The point defect Y(La) (next to 2 As, 1 P and 3 Se) in La8As3PSe4 (No. 166) (1 of 16 replaced) was studied in r2SCAN+SOC, where its density of states within about 0.4 eV of the Fermi energy equals 0.416 states/eV per atom.
The point defect Fe(Cu) in Ag2CuSnSe4 (No. 82) (1 of 4 replaced) was studied in r²SCAN, where its density of states within about 0.4 eV of the Fermi energy equals 0.441 states/eV per atom, its DOS spin polarization near E_F equals 3.70 %, its total spin moment m_s of the cell equals 4.306 Bohr magnetons and its maximum atom-resolved spin moment equals 3.611 Bohr magnetons.
Ta2W2S7Te (No. 1) was studied in r²SCAN, where its density of states within about 0.4 eV of the Fermi energy equals 0.427 states/eV per atom.
The neutral point defect v(Al) (site 1 of 5) in Y2CuAl7 (No. 99) (30 atoms/cell) was studied in r²SCAN, where its density of states within about 0.4 eV of the Fermi energy equals 0.305 states/eV per atom.
The neutral point defect C(i) in V6PtAl (No. 200) (32 atoms/cell) was studied in HSE, where its density of states within about 0.4 eV of the Fermi energy equals 0.680 states/eV per atom.
AlNbCN (No. 156) was studied in r2SCAN+SOC, where its density of states within about 0.4 eV of the Fermi energy equals 0.160 states/eV per atom.
Within DFT-LDA, a sheet of Hf2TiSe2Te4 is found to have a density of states within about 0.4 eV of the Fermi energy of 0.297 states/eV per atom.
Within r2SCAN+SOC, Al substituting for Zn in Y5AgZn2 (Fmmm) (1 in 8) is found to have a density of states within about 0.4 eV of the Fermi energy of 1.032 states/eV per atom.